Calculated properties

[HSE] YRh2B2C [I4/mmm], (100) surface, 5.6 Å film: vacuum work function = 4.23 eV
[GGA-PBEsol] La3Pd3PtGa4 [Imm2]: B0 = 93 GPa